Computed values

Compound, Space group, Functional, Energy of formation [eV per atom]
HfGeSi2O8, Immm, DFT (LDA), -2.9
IrCu3, #25, AM05, 0.1